compound & space group & case & functional & LDA equilibrium volume [Å^3/atom] & energy of formation ΔE$_f$ (DFT-LDA) [eV per atom] \\
\hline
tetragonal ZrPt$_5$GaAl & I4mm & compare: mixture & DFT (LDA) & 14.82 & -0.949 \\
orthorhombic TiNiGe & Pnma & compare: structure & DFT (LDA) & 13.10 & -0.767 \\
orthorhombic BaNiSi & Pnma & compare: structure & DFT (LDA) & 22.77 & -0.529 \\
monoclinic Ra$_5$Sc$_4$O$_{11}$ & Cc & compare: mixture & DFT (LDA) & 16.90 & -3.295 \\